Calculated properties

| Formula | Symmetry | Functional | Remark | Calculated electronic band gap [eV] |
|---|---|---|---|---|
| Ni2PdTe2 | C2/c, No. 15 | r2SCAN meta-GGA | - | 0.0 |
| LiBeN | P21/c | HSE06 hybrid DFT | - | 3.9 |
| Al3AsTe3 | Cm, No. 8 | HSE06 hybrid DFT | - | 1.2 |
| Na5Ni2(CO3)2(PO4)2 | Pm | r2SCAN+U | - | 0.2 |
| Ge12Ni19 | C2, No. 5 | r2SCAN meta-GGA | - | 0.0 |
| TiNiPtGa | F-43m | r2SCAN meta-GGA | - | 0.0 |
| C6H12CuN2O4 | P21/c, No. 14 | r2SCAN+rVV10 | - | 1.8 |
| Cl6KTl2Tm | R-3, No. 148 | HSE06 hybrid DFT | 4f levels left out | 5.1 |
| C13H14N6O3 | P-1, No. 2 | r2SCAN+rVV10 | - | 3.2 |
| Bi4Cu2LaY | P4mm, No. 99 | r2SCAN+rVV10 | - | 0.0 |
| NaGaSbH | P3m1 | HSE06 hybrid DFT | - | 1.4 |
| Li6BiSb | R-3m | HSE06 hybrid DFT | - | 0.9 |
| Br9CaCs3Mg2 | P-3m1, No. 164 | r2SCAN+rVV10 | - | 4.3 |
| NH4Cl·NH3 | Pca21, No. 29 | HSE06 hybrid DFT | - | 6.2 |
| AgIn2Y | P4/mmm, No. 123 | r2SCAN meta-GGA | - | 0.0 |
| K3Pa2PuTe6 | C2/m, No. 12 | HSE06 hybrid DFT | - | 0.0 |